Simulation summary

Crystal  Case  Method  Remark  Ge-O distance at the transition state (a bond that the reaction forms) [Å]  N-H distance at the transition state (a bond that the reaction forms) [Å]  Ge-H distance at the transition state (a bond that the reaction forms) [Å]  Scissile O–H bond length in the transition structure [Å]  Scissile N–H bond length in the transition structure [Å]  TS bond distance of the Ge–Ge bond cleaved in the reaction [Å]
hydrogen-passivated Ge(100)-2×1 surface with one hydrogen atom on each dimer atom  etch step (*Ge)2Ge(OH)2 + H2O(g) + NH3(g) → (*Ge)Ge(OH)3 + *GeH + NH3(g) (H2O breaking the Ge-Ge back bond, with NH3 as the proton's relay; once the site has reacted with 1 H2O), 1.28 nm² supercell  r2SCAN+rVV10  the saddle covers only a later part of the step  1.78  1.01  1.72  2.65  1.54  3.87